First-principles data

| Crystal | Space group | Case | Theory | Remark | Formation energy (E$_F$ = E$_g$/2) [eV] |
|---|---|---|---|---|---|
| calcite-type magnesium carbonate | - | S-on-O substitution, in the growth that favours it most | r2SCAN with HSE06 band edges | further charges may be stable | 2.21 |
| defect chalcopyrite CdAl$_2$Te$_4$ | - | Te self-interstitial, in the growth that favours it most | r2SCAN+rVV10 with HSE06 band edges | further charges may be stable | 2.08 |
| vysotskite (PdS) | P42/m | Pd vacancy, site 4j at 0.47 0.26 0, in the growth that favours it most | r2SCAN with HSE06 band edges | - | 1.99 |
| diyttrium trisulfide (Y$_2$S$_3$) | Pnma, no. 62 | H interstitial defect, in the growth that favours it most | r2SCAN with HSE06 band edges | - | 0.77 |